Calculated properties

* Ti3Nb3GeSi2, film with its surfaces parallel to the (10-10) planes, ~12 Å thick, indexed on the ordered crystal's axes, outermost Si replaced by Sn: HSE06 work function 4.41 eV